First-principles data

Task: estimate the PBEsol on HSE06 geometries result for a carbon–vacancy defect pair (CB–VB) in BN (space group F$\bar{4}$3m) (charge 0, spin 1, about Cs symmetry, nucleus: B with 4 N at 1.51 to 1.60 Å, 4.01 Å from the atom with the most spin, mean of 2 alike).
Answer: isotropic ¹¹B hyperfine coupling a -5.66 MHz, axial ¹¹B hyperfine coupling b (A∥ = a + 2b) 1.30 MHz, quadrupole coupling eQVzz/h of ¹¹B -0.70 MHz and net spin on the atom (in its Voronoi cell) 0.003 electrons